Calculated properties

atomic nitrogen on Rh(100), the most weakly bound atom of an adsorbed layer of 10.4 N atoms/nm² (6 per cell), with the others left on the surface, most stable site by rev-vdW-DF2 (remark: metastable, as a structure with two adatoms bonded lies lower) => height of N above the clean surface's top atoms 1.50 Å, distance from N to the nearest Rh 1.88 Å, distance from N to the nearest other N of the layer 2.82 Å, Bader charge of N -0.62 e
aqueous half-reaction [Ni(NH$_3$)$_6$]³⁺ + e⁻ → [Ni(NH$_3$)$_6$]²⁺ by PBE0-D3(BJ)/SMD//B3LYP-D4 with 12 explicit outer waters (remark: the method's mean absolute error on like measurements is 0.19 V) => standard reduction potential vs SHE 1.44 V
post-reaction complex of the gas-phase protolysis IrF$_6$ + CH$_3$CH$_2$OH → Ir(CH$_3$CH$_2$O)F$_5$ + HF, quartet by PBE0-D3(BJ)//ωB97X-D3(BJ) (remark: not checked against measurements; strong spin-orbit coupling is left out) => enthalpy at 298 K relative to the separated reactants -91.9 kJ/mol
amorphous multicomponent oxide with In, Ga and Zn cations in a mole ratio of 1:1:2, O atom (bonded to 2 In and 1 Zn; 3.49 Å from the defect) at interstitial H (charge +1; as a hydroxyl; nearest metals Ga at 2.5 Å, In at 2.6 Å, In at 2.7 Å, Ga at 2.9 Å and Zn at 3.0 Å) by LAK on r2SCAN geometries (remark: such values missed their lab check; a learned potential made the glass) => quadrupole coupling C_Q of ¹⁷O 5.09 MHz
a single Cu adatom on Cu(110) under 3% of biaxial compression by PBEsol (remark: not checked against measurements) => barrier for exchange with a surface atom 0.261 eV
aluminium nitride, iridium at the aluminum position, charge -1, spin 3/2, about C3v symmetry, nucleus: Ir with 4 N at 2.10 to 2.14 Å, part of the defect and with the most spin by HSE06 (remark: transition-metal guests' couplings missed their lab check; the orbital term is left out, and may be large; the isotropic part lacks core polarization; in a test radical the isotropic part was over 25% off the all-electron value) => axial ¹⁹³Ir hyperfine coupling b (A∥ = a + 2b) 1.36 MHz
the reaction SiHCl3* → SiCl3* + H* on Si-terminated IrSi(011) (axes b < a < c) precovered with 5.1 F per nm², 1.57 nm² cell by harmonic transition-state theory on rev-vdW-DF2 (remark: this method missed its lab check on clean surfaces' barriers; may be too fast, as any rise to the separated fragments isn't counted) => log10 of the forward rate constant in s⁻¹ (200 °C) 8.4, log10 of the forward rate constant in s⁻¹ (300 °C) 9.1, log10 of the forward rate constant in s⁻¹ (400 °C) 9.5
β-Si3N4(0001) with 6.0 F and 6.0 NH per nm², Al atom (bonded to 2 C and Cl, and to F of the surface) of intact adsorbed AlMe2Cl, coverage 0.67 per nm² by r2SCAN ΔSCF on r2SCAN+rVV10 geometries (remark: not checked against measurements) => core-level Al 2p3/2 binding-energy shift (relative to Al bonded to 2 C and Cl in gaseous AlMe2Cl) -1.38 eV, initial-state part of the Al 2p3/2 shift (relative to Al bonded to 2 C and Cl in gaseous AlMe2Cl) -0.44 eV, final-state (screening) part of the Al 2p3/2 shift (relative to Al bonded to 2 C and Cl in gaseous AlMe2Cl) -0.94 eV
gallium monophosphide, titanium at the gallium position, charge -1, spin 1, about Td symmetry, nucleus: P with 4 Ga at 2.35 to 2.36 Å, 5.97 Å from the atom with the most spin, mean of 12 alike by PBEsol on HSE06 geometries (remark: the isotropic part lacks core polarization; in a test radical the isotropic part was over 25% off the all-electron value) => isotropic ³¹P hyperfine coupling a 4.42 MHz, axial ³¹P hyperfine coupling b (A∥ = a + 2b) 0.43 MHz
tetragonal P42/nmc ZrO$_2$ with Tb substituting 12.5% of the cation sites and charge-compensating vacancies on 3.12% of the O sites, stress-free, one quasi-random Zr28Tb4O62 cell by HSE06 on r2SCAN+rVV10 geometries (remark: not checked against measurements; 4f levels left out) => calculated band gap (counting any defect levels) 5.57 eV
initially bare amorphous InGaZnO4, then modified (added HCl: 12.0 per nm²), recoil ejection of Ga(OH2) from the surface, kick along the outward normal to the group Ga(OH2) as a whole, which has 4 Ga-O bonds to the surface and whose Ga lies 6.90 Å below the highest atom, 1.16 nm² cell at 0 K, one trajectory after a recoil of 20.41 eV, the departing fragment being the kicked atoms with any ligands that hung on them, less any that have broken away by r2SCAN molecular dynamics (remark: may be off, as the trajectory didn't conserve energy well; a learned potential made the glass) => magnetic moment within the departing fragment's atomic spheres (at 78.57 fs) 0.00 μB, magnetic moment within the departing fragment's atomic spheres (at 95.56 fs) 0.00 μB, magnetic moment within the departing fragment's atomic spheres (at 122.76 fs) 0.00 μB, magnetic moment within the departing fragment's atomic spheres (at 147.21 fs) 0.00 μB, magnetic moment within the departing fragment's atomic spheres (at 165.12 fs) 0.00 μB, magnetic moment within the departing fragment's atomic spheres (at 180.3 fs) 0.00 μB
amorphous multicomponent oxide with In, Ga and Zn cations in a mole ratio of 3:1:1, O atom (bonded to 2 In and 1 Zn; 3.42 Å from the defect) at interstitial H (charge -1; as a hydroxyl; nearest metals Zn at 2.6 Å, In at 2.9 Å, In at 2.9 Å, Ga at 3.0 Å and In at 3.1 Å) by HSE06 on r2SCAN geometries (remark: such values missed their lab check; a learned potential made the glass; it may ionize in a larger cell; metals trap two of the electrons, and in HSE06 such forms are almost never as stable as charge +1) => quadrupole coupling C_Q of ¹⁷O 5.89 MHz